DFT results

Task: estimate the r2SCAN+rVV10 result for EuAu2Cl8 (I422).
Answer: formation energy -1.16 eV per atom

Q: What does r2SCAN+SOC give for C9H7NO2 (P2_1, No. 4)?
A: The valence spin splitting is 0.00 meV and the conduction spin splitting is 0.00 meV.

Task: estimate the r2SCAN+rVV10 result for CaThBr6 (Pmma, No. 51).
Answer: hole mass (along a) 0.64 m_e, hole mass (along b) 2.4 m_e and hole mass (along c) 46 m_e

Q: What does r2SCAN give for Y-124 (Y-124)?
A: The elastic constant (C44) is 18.0 GPa, the elastic constant (C55) is 83.5 GPa and the elastic constant (C66) is 59.2 GPa.

Task: estimate the r2SCAN+rVV10 result for C9H12N2O6 (P1, No. 1).
Answer: distance to the next valence band 0.16 eV

Q: What does r2SCAN give for CaYMgAg (P4mm, No. 99)?
A: The interband ε2 (0.5 eV) is 74, the interband ε2 (0.75 eV) is 51, the interband ε2 (1 eV) is 28, the interband ε2 (1.25 eV) is 15, the interband ε2 (1.5 eV) is 9.7 and the interband ε2 (2 eV) is 8.4.

Q: What does r2SCAN+rVV10 give for C15H12ClNO5 (P-1, No. 2)?
A: The field gradient Vzz (N) is -2.40 ×10²¹ V/m², the field gradient's asymmetry (N) is 0.02, the quadrupole coupling size (N) is 1.19 MHz, the highest NQR line (N) is 0.897 MHz, the field gradient Vzz (Cl) is 37.0 ×10²¹ V/m² and the field gradient's asymmetry (Cl) is 0.21.

Q: What does r2SCAN give for GaAlO3 (R32, No. 155)?
A: The shear modulus is 129 GPa, the Young's modulus is 330 GPa, the Poisson ratio is 0.28, the density is 5.30 g/cm³, the hydrostatic bulk modulus is 246 GPa and the universal anisotropy index is 0.23.

Q: What does r2SCAN give for Ca3Cu6Sn5 (Immm, No. 71)?
A: The absorption of a small sphere in water (400 to 700 nm) is 17 μm²/μm³ and the absorption of a small sphere in water (700 to 1350 nm) is 5.3 μm²/μm³.

Q: What does r2SCAN give for MoFeNi2 (I4/mmm, No. 139)?
A: The mean Bader charge (Mo) is 0.56 e, the mean Bader charge (Fe) is 0.21 e and the mean Bader charge (Ni) is -0.39 e.

Task: estimate the r2SCAN+rVV10 result for C7H3Cl2NO4 (P-1, No. 2).
Answer: field gradient Vzz (N) -2.05 ×10²¹ V/m², field gradient's asymmetry (N) 0.17, quadrupole coupling size (N) 1.01 MHz and highest NQR line (N) 0.801 MHz

Task: estimate the r2SCAN result for orthorhombic MgGeN2 (Pna21).
Answer: bulk modulus 162 GPa